| crystal | symmetry | system | functional | remark | result |
|---|---|---|---|---|---|
| Ta₂VC₃ | #71 | -2.4% isotropic strain within the (100) plane | DFT-PBEsol | - | density of states within about 0.2 eV of the Fermi level 0.419 states/eV per atom; energy relative to the unstrained cell 28.07 meV/atom; mean in-plane stress, positive in tension -18.18 GPa |
| PdNi₃Ge₄ | #6 | -0.8% isotropic strain within the (010) plane | optB86b-vdW | - | density of states within about 0.2 eV of the Fermi level 0.285 states/eV per atom |
| MoReS₂Se₂ | #187 | - | DFT-PBE | - | density of states within about 0.2 eV of the Fermi level 0.476 states/eV per atom |
| alpha-Ga | - | under uniaxial strain of +1% in the [010] direction | DFT-PBE | - | density of states within about 0.2 eV of the Fermi level 0.211 states/eV per atom; mean Fermi velocity 7.975 10⁵ m/s |
| ordered Ta₀.₅Nb₀.₅Rh₃ | #123 | - | RPBE | - | density of states within about 0.2 eV of the Fermi level 0.553 states/eV per atom |
| L11 NiCu | - | - | LAK | - | density of states within about 0.2 eV of the Fermi level 0.785 states/eV per atom; mean Fermi velocity 3.760 10⁵ m/s |
| CaCu5-type SrCu5 | P6/mmm | -3% biaxial strain in the (0001) plane | DFT-PBEsol | - | density of states within about 0.2 eV of the Fermi level 0.463 states/eV per atom; mean in-plane stress, positive in tension -3.723 GPa |
| Pd₃Ni₃GeSi₂ | #6 | under uniaxial strain of -3% in the [100] direction | DFT-PBEsol | - | density of states within about 0.2 eV of the Fermi level 0.250 states/eV per atom; energy relative to the unstrained cell 4.652 meV/atom; uniaxial stress, positive in tension -3.974 GPa |
| WMoCSi | Pmm2 | - | DFT-PBE | - | density of states within about 0.2 eV of the Fermi level 0.476 states/eV per atom; mean Fermi velocity 3.784 10⁵ m/s; shear modulus (Hill average) 111.0 GPa; Young's modulus (Hill average) 289.9 GPa; Poisson's ratio (Hill average) 0.306; longitudinal speed of sound in a polycrystal 6.231 km/s |
| Hf2ZrCP | R3m | - | WC | - | density of states within about 0.2 eV of the Fermi level 0.797 states/eV per atom |
| Pt₄GeV | #187 | +2.4% isotropic strain within the (0001) plane | DFT (r2SCAN) | doubtful: the average over energy may be far from the value at the Fermi level itself, and can even change the other way | density of states within about 0.2 eV of the Fermi level 0.825 states/eV per atom |
| Sr2HfRuO6 | I4/m | +2% biaxial strain in the (100) plane | DFT-PBE | - | density of states within about 0.2 eV of the Fermi level 0.275 states/eV per atom; spin polarisation near the Fermi level -98.72 %; largest spin moment on one atom 1.401 μB |